DFT results

| formula | space group | functional | result | observed |
|---|---|---|---|---|
| monoclinic Gd(NO₃)(OH)₂ | P2₁ | r²SCAN+rVV10 | pressure coefficient of the band gap dE_g/dP -25.9 meV/GPa; calculated volume deformation potential of the band gap aV 1.45 eV; calculated volume deformation potential of the minimum direct band gap 1.06 eV; d ln μ/d ln V of the magnetic moment μ 0.01; bulk modulus −V(∂P/∂V) 55.8 GPa | - |
| triclinic Pb₄BiO₄(PO₄) | P1̄ | r²SCAN+rVV10 | pressure coefficient of the band gap dE_g/dP -33.4 meV/GPa; calculated volume deformation potential of the band gap aV 1.68 eV; calculated volume deformation potential of the minimum direct band gap 1.83 eV; bulk modulus −V(∂P/∂V) 50.2 GPa | - |
| monoclinic NaZn(CO₃)(OH) | Pc | r2SCAN | pressure coefficient of the band gap dE_g/dP 68.8 meV/GPa; calculated volume deformation potential of the band gap aV -3.98 eV; calculated volume deformation potential of the minimum direct band gap -3.98 eV; bulk modulus −V(∂P/∂V) 57.8 GPa | - |
| orthorhombic MnVF₄ | Cmmm | r²SCAN+U | pressure coefficient of the band gap dE_g/dP 10.7 meV/GPa; calculated volume deformation potential of the band gap aV -1.05 eV; calculated volume deformation potential of the minimum direct band gap 0.07 eV; d ln μ/d ln V of the magnetic moment μ 0.07; bulk modulus −V(∂P/∂V) 98.0 GPa | - |
| orthorhombic SrAg₂SnSe₄ | I222 | r²SCAN+rVV10 | pressure coefficient of the band gap dE_g/dP -57.9 meV/GPa; calculated volume deformation potential of the band gap aV 2.19 eV; bulk modulus −V(∂P/∂V) 37.8 GPa | - |
| triclinic C₂H₄N₈O₆ | P1̄ | r²SCAN+rVV10 | pressure coefficient of the band gap dE_g/dP -57.0 meV/GPa; calculated volume deformation potential of the band gap aV 0.85 eV; calculated volume deformation potential of the minimum direct band gap 1.09 eV; bulk modulus −V(∂P/∂V) 14.9 GPa | - |
| triclinic Ba₂MgFe₂B₂P₄O₁₈ | P1 | r²SCAN+U | pressure coefficient of the band gap dE_g/dP -22.5 meV/GPa; calculated volume deformation potential of the band gap aV 2.10 eV; d ln μ/d ln V of the magnetic moment μ 0.05; bulk modulus −V(∂P/∂V) 93.6 GPa | - |
| monoclinic BaCO3 | P21/m | r2SCAN | pressure coefficient of the band gap dE_g/dP 24.5 meV/GPa; calculated volume deformation potential of the band gap aV -1.01 eV; calculated volume deformation potential of the minimum direct band gap -1.24 eV; bulk modulus −V(∂P/∂V) 41.1 GPa | BaCO3 (witherite, Pnma): bulk modulus = 50 GPa (diamond-anvil direct volume measurement) |
| trigonal Ac₂PH₂Cl | P3̄m1 | r2SCAN | pressure coefficient of the band gap dE_g/dP -31.4 meV/GPa; calculated volume deformation potential of the band gap aV 1.65 eV; calculated volume deformation potential of the minimum direct band gap 1.65 eV; bulk modulus −V(∂P/∂V) 52.6 GPa | - |
| orthorhombic C₅H₄NI | Fdd2 | r²SCAN+rVV10 | pressure coefficient of the band gap dE_g/dP -136 meV/GPa; calculated volume deformation potential of the band gap aV 1.36 eV; calculated volume deformation potential of the minimum direct band gap 1.42 eV; bulk modulus −V(∂P/∂V) 10.0 GPa | - |
| monoclinic CuZn₂SeO₆ | C2/c | r2SCAN | pressure coefficient of the band gap dE_g/dP 19.7 meV/GPa; calculated volume deformation potential of the band gap aV -3.11 eV; calculated volume deformation potential of the minimum direct band gap -2.95 eV; d ln μ/d ln V of the magnetic moment μ -0.02; bulk modulus −V(∂P/∂V) 157 GPa | - |
| cubic strontium difluoride | - | r2SCAN | pressure coefficient of the band gap dE_g/dP 73.6 meV/GPa; calculated volume deformation potential of the band gap aV -5.47 eV; calculated volume deformation potential of the minimum direct band gap -5.36 eV; bulk modulus −V(∂P/∂V) 74.4 GPa | bulk modulus = 69.87 GPa (fluorite, 300 K, adiabatic, ultrasonic pulse) |
| LaWO4F | C2/m | r2SCAN | pressure coefficient of the band gap dE_g/dP -3.3 meV/GPa; calculated volume deformation potential of the band gap aV 0.21 eV; bulk modulus −V(∂P/∂V) 63.4 GPa | - |
| orthorhombic AgCrTiS₄ | I2₁2₁2₁ | r2SCAN | pressure coefficient of the band gap dE_g/dP -29.2 meV/GPa; calculated volume deformation potential of the band gap aV 2.49 eV; calculated volume deformation potential of the minimum direct band gap 2.49 eV; d ln μ/d ln V of the magnetic moment μ 0.43; bulk modulus −V(∂P/∂V) 85.3 GPa | - |
| orthorhombic barium nitridoborate (Ba₃B₂N₄) | P2₁2₁2₁ | r2SCAN | pressure coefficient of the band gap dE_g/dP -6.8 meV/GPa; calculated volume deformation potential of the band gap aV 0.41 eV; calculated volume deformation potential of the minimum direct band gap 0.11 eV; bulk modulus −V(∂P/∂V) 59.3 GPa | - |
| orthorhombic Bi₆FeTi₄O₁₈ | Fmm2 | r²SCAN+U | pressure coefficient of the band gap dE_g/dP -62.5 meV/GPa; calculated volume deformation potential of the band gap aV 4.18 eV; calculated volume deformation potential of the minimum direct band gap 4.01 eV; d ln μ/d ln V of the magnetic moment μ 0.08; bulk modulus −V(∂P/∂V) 66.9 GPa | - |